Within ωB97M-V//ωB97X-D3(BJ), the gas-phase dissociation TaCl4(NHMe)⁺ → TaCl4 + NHMe⁺ (rearranged) (remark: not checked against measurements) is found to have a dissociation energy D_0 of 0.41 eV.
Within ωB97M-V//ωB97X-D3(BJ), the CHF2CF2 + CF3⁺ product channel in the gas-phase dissociation of CF3CF2CHF2⁺ (parent molecule: 1,1,1,2,2,3,3-heptafluoropropane) (remark: not checked against measurements) is found to have a dissociation energy D_0 of 1.24 eV.
the gas-phase dissociation SnMe2I2⁺ (rearranged) → SnMe2I + I⁺ was studied in ωB97M-V//ωB97X-D3(BJ) (remark: not checked against measurements), where its dissociation energy D_0 equals 4.37 eV.
gas-phase fragmentation of the ReOF5⁻ anion to ReF5⁻ and atomic oxygen was studied in ωB97M-V//ωB97X-D3(BJ) (remark: not checked against measurements; far from the other functionals), where its dissociation energy D_0 equals 5.90 eV.
the gas-phase dissociation LuH2⁺ → LuH + H⁺ was studied in ωB97M-V//ωB97X-D3(BJ) (remark: not checked against measurements), where its dissociation energy D_0 equals 9.27 eV.
Within ωB97M-V//ωB97X-D3(BJ), the gas-phase dissociation SiMe3(StBu)⁺ → SiMe3⁺ + StBu (remark: not checked against measurements) is found to have a dissociation energy D_0 of 1.85 eV.
Within ωB97M-V//ωB97X-D3(BJ), the gas-phase dissociation GeCl3(dmp)⁻ → GeCl3 + dmp⁻ (dmp: 3-dimethylaminopropyl) (remark: not checked against measurements) is found to have a dissociation energy D_0 of 4.65 eV.
the gas-phase dissociation SbCl2(OMe)⁺ → SbCl(OMe) + Cl⁺ was studied in ωB97M-V//ωB97X-D3(BJ) (remark: not checked against measurements), where its dissociation energy D_0 equals 6.71 eV.
the gas-phase dissociation TaCl2(OMe)⁺ → TaCl2 + OCH3⁺ (rearranged) was studied in ωB97M-V//ωB97X-D3(BJ) (remark: not checked against measurements; a ground state's spin is unsure), where its dissociation energy D_0 equals 5.33 eV.
F loss from GeF2(OH)2⁺ to give GeF(OH)2⁺ in the gas phase was studied in ωB97M-V//ωB97X-D3(BJ) (remark: not checked against measurements), where its dissociation energy D_0 equals 1.80 eV.
the dissociation of MoF3Cl3⁻ into MoF2Cl3 and F⁻ in the gas phase was studied in ωB97M-V//ωB97X-D3(BJ) (remark: not checked against measurements), where its dissociation energy D_0 equals 4.46 eV.
Within ωB97M-V//ωB97X-D3(BJ), the gas-phase dissociation ZnEt(NHtBu)⁻ → Zn(NHtBu)⁻ + C2H5 (remark: not checked against measurements; the ion is at best metastable) is found to have a dissociation energy D_0 of 1.37 eV.
Within ωB97M-V//ωB97X-D3(BJ), the gas-phase dissociation TaF5(NHMe2)⁻ → TaF5⁻ + HNMe2 (remark: not checked against measurements) is found to have a dissociation energy D_0 of 0.82 eV.
Within ωB97M-V//ωB97X-D3(BJ), the gas-phase dissociation ZrMeF⁻ → ZrF + CH3⁻ (remark: not checked against measurements; a ground state's spin is unsure) is found to have a dissociation energy D_0 of 3.73 eV.
the dissociation of SnCl3I⁻ into SnCl3 and I⁻ in the gas phase was studied in ωB97M-V//ωB97X-D3(BJ) (remark: not checked against measurements), where its dissociation energy D_0 equals 2.02 eV.
the gas-phase dissociation CF3CH=CF2⁻ → CF3CHCF + F⁻ (parent molecule: 1,1,3,3,3-pentafluoropropene) was studied in ωB97M-V//ωB97X-D3(BJ) (remark: not checked against measurements), where its dissociation energy D_0 equals 2.24 eV.